{"compound": "gaseous WF5(OEt)⁺", "system": "doublet, cation of: ethoxopentafluorotungsten", "method": "ωB97X-D3(BJ)", "remark": "the ion is at best metastable", "minimum center–ligand bond length r(W–F) [Å]": 1.790, "longest W(center)–F(ligand) distance [Å]": 1.828, "distance between the tungsten and oxygen atoms [Å]": 2.094, "smallest angle between two W–F bonds at the same W atom [degrees]": 89, "largest F–W–F bond angle [degrees]": 170, "smallest F–W–O bond angle [degrees]": 81}
{"compound": "gaseous WF5(OiPr)⁻", "system": "doublet, anion of: pentafluoro(isopropoxo)tungsten", "method": "ωB97X-D3(BJ)", "minimum center–ligand bond length r(W–F) [Å]": 1.889, "longest W(center)–F(ligand) distance [Å]": 1.942, "distance between the tungsten and oxygen atoms [Å]": 1.869, "smallest angle between two W–F bonds at the same W atom [degrees]": 88, "largest F–W–F bond angle [degrees]": 179, "smallest F–W–O bond angle [degrees]": 86}
{"compound": "gaseous WF6(SMe2)⁺", "system": "doublet, in loosely held pieces, cation of: (dimethyl sulfide)hexafluorotungsten", "method": "ωB97X-D3(BJ)", "d_min(W–F) [Å]": 1.815, "distance between the tungsten and sulfur atoms [Å]": 3.994}